{"compound": "hexagonal GaCuU", "space_group": "P6_3/mmc", "system": "(10-10) facet, 4.0 Å thick film", "method": "DFT (r2SCAN)", "density of electronic states g(E) within roughly 0.2 eV on either side of the Fermi level [states/eV per atom]": 0.990, "spin polarisation in the vicinity of the Fermi level [%]": 28.17, "maximum atom-resolved spin moment [μB]": 2.974}
{"compound": "monoclinic Ni6Fe5Cr", "space_group": "C2/m", "system": "(100) facet, 6.1 Å thick film", "method": "WC", "remark": "doubtful", "density of electronic states g(E) within roughly 0.2 eV on either side of the Fermi level [states/eV per atom]": 0.942, "spin polarisation in the vicinity of the Fermi level [%]": -48.53, "maximum atom-resolved spin moment [μB]": 2.787}
{"compound": "tetragonal Cu2ZrSi2", "space_group": "I4/mmm", "system": "(100) facet, 9.3 Å thick film", "method": "hybrid DFT (HSE06)", "density of electronic states g(E) within roughly 0.2 eV on either side of the Fermi level [states/eV per atom]": 0.384}
{"compound": "HfTiN", "space_group": "P3m1", "system": "(11-20) surface, 15.5 Å film", "method": "HSEsol", "density of electronic states g(E) within roughly 0.2 eV on either side of the Fermi level [states/eV per atom]": 0.495}
{"compound": "MgAg3", "space_group": "P63/mmc", "method": "hybrid DFT (HSE06)", "density of electronic states g(E) within roughly 0.2 eV on either side of the Fermi level [states/eV per atom]": 0.229}
{"compound": "Zr3TiSe2Te6", "space_group": "P2/m", "system": "sheet, 2 layers", "method": "r2SCAN+D3(BJ)", "density of electronic states g(E) within roughly 0.2 eV on either side of the Fermi level [states/eV per atom]": 0.234}
{"compound": "tetragonal Ni5Sc4Sr", "space_group": "P4/mmm", "method": "r2SCAN+rVV10", "density of electronic states g(E) within roughly 0.2 eV on either side of the Fermi level [states/eV per atom]": 0.612}
{"compound": "trigonal MoTi2HfN4", "space_group": "P-3m1", "system": "(11-20) facet, 4.4 Å thick film", "method": "hybrid DFT (HSE06)", "density of electronic states g(E) within roughly 0.2 eV on either side of the Fermi level [states/eV per atom]": 0.387}
{"compound": "trigonal Sc3As2S", "space_group": "P-3m1", "system": "(10-10) facet, 6.5 Å thick film", "method": "optPBE-vdW", "density of electronic states g(E) within roughly 0.2 eV on either side of the Fermi level [states/eV per atom]": 0.994}
{"compound": "AuHfN", "system": "slab model of the (010) surface, about 10 Å thick, orientation given in the ordered crystal's axes, with copper in place of the outermost gold", "method": "DFT (PBEsol)", "remark": "doubtful", "density of electronic states g(E) within roughly 0.2 eV on either side of the Fermi level [states/eV per atom]": 0.347}
{"compound": "tetragonal CuY2La", "space_group": "P4/mmm", "system": "(110) facet, 7.4 Å thick film", "method": "DFT (PBEsol)", "density of electronic states g(E) within roughly 0.2 eV on either side of the Fermi level [states/eV per atom]": 1.492}
{"compound": "trigonal MnSeF", "space_group": "P3m1", "method": "hybrid DFT (HSE06)", "density of electronic states g(E) within roughly 0.2 eV on either side of the Fermi level [states/eV per atom]": 0.224, "spin polarisation in the vicinity of the Fermi level [%]": 99.84, "maximum atom-resolved spin moment [μB]": 4.178}